Task: estimate the r2SCAN result for TiNi/GaN (0001).
Answer: interfacial energy γ -0.76 J m-2

Q: What does r2SCAN give for Pt2Sn3/ZnO (0001)?
A: The interfacial energy γ is 1.14 J m-2.

Task: estimate the r2SCAN result for MoNi3 on 4H-SiC(0001).
Answer: interfacial energy γ 1.58 J m-2

Task: estimate the r2SCAN result for MgLa/AlN (0001).
Answer: interfacial energy γ 1.30 J m-2

Task: estimate the r2SCAN result for Sc on GaSb(110).
Answer: interfacial energy γ -2.24 J m-2

Task: estimate the r2SCAN result for Zr2Si/Si (100), with segregated Mo.
Answer: interfacial energy γ 0.60 J m-2

Q: What does r2SCAN give for Re/In2AsP (110)?
A: The interfacial energy γ is 1.20 J m-2.

Task: estimate the r2SCAN result for Ni4B3 on ZnS(110).
Answer: interfacial energy γ 1.70 J m-2

Task: estimate the r2SCAN result for Sc3CoC4/BeTe (001).
Answer: interfacial energy γ 0.10 J m-2

Q: What does r2SCAN give for Hf/AlSb (110)?
A: The interfacial energy γ is 0.35 J m-2.

Task: estimate the r2SCAN result for Au3Zn/GaN (10-10).
Answer: interfacial energy γ 1.13 J m-2

Task: estimate the r2SCAN result for Ta/AlP (110).
Answer: interfacial energy γ 0.74 J m-2

Task: estimate the r2SCAN result for Cr3Si on AlGaN2(000-1).
Answer: interfacial energy γ 2.32 J m-2

Q: What does r2SCAN give for MoSi2/ZnSe (110)?
A: The interfacial energy γ is 2.03 J m-2.

Task: estimate the r2SCAN result for YIr/ZnO (10-10).
Answer: interfacial energy γ -2.93 J m-2

Task: estimate the r2SCAN result for CuTe/AlN (0001).
Answer: interfacial energy γ 1.85 J m-2

Q: What does r2SCAN give for Au3Cu/ZnSe (001)?
A: The interfacial energy γ is 0.84 J m-2.

Q: What does r2SCAN give for Nb2Se3/Si (100)?
A: The interfacial energy γ is 2.84 J m-2.

Q: What does r2SCAN give for MoP on c-BN(110)?
A: The interfacial energy γ is 4.47 J m-2.

Task: estimate the r2SCAN result for WGe2 on ZnSe(001).
Answer: interfacial energy γ 1.48 J m-2

Q: What does r2SCAN give for VP on Si(110)?
A: The interfacial energy γ is 1.68 J m-2.

Q: What does r2SCAN give for WSi2/Si (111), with segregated Zn?
A: The interfacial energy γ is 1.65 J m-2.

Q: What does r2SCAN give for Pt3Sn/O-terminated diamond (100)?
A: The interfacial energy γ is -0.27 J m-2.

Task: estimate the r2SCAN result for CoAl/ZnO (10-10).
Answer: interfacial energy γ -0.57 J m-2